formula & system & theory & remark & result \\
\hline
amorphous In-Ga oxide (In:Ga = 3:1) & Ga atom (bonded to 4 O; 2.90 Å from the defect) at an O vacancy holding one H (charge -1; as H on metal; the missing O was bonded to 1 In and 2 Ga; nearest metals Ga at 1.8 Å, In at 2.0 Å, Ga at 2.7 Å, Ga at 3.0 Å and Ga at 3.5 Å) & HSE06 on r²SCAN geometries & such values missed their lab check; a learned potential made the glass; it may ionize in a larger cell; metals trap two of the electrons, and in HSE06 such forms are almost never as stable as charge +1; the sign means little, as η is near 1 & NQCC C_Q for Ga-71 -11.4 MHz \\
amorphous In-Ga-Zn oxide (In:Ga:Zn = 3:2:1) & Ga atom (neighbours O at 1.77, 1.85, 1.87 and 1.89 Å; nearest metal Zn at 2.78 Å; 3.78 Å from the defect) at interstitial H (charge +1; as a hydroxyl; nearest metals In at 2.4 Å, In at 2.6 Å, Ga at 2.6 Å, Ga at 2.6 Å and Zn at 2.7 Å) & r2SCAN & such values missed their lab check; a learned potential made the glass & NQCC C_Q for Ga-71 -28.8 MHz; ηQ 0.22 \\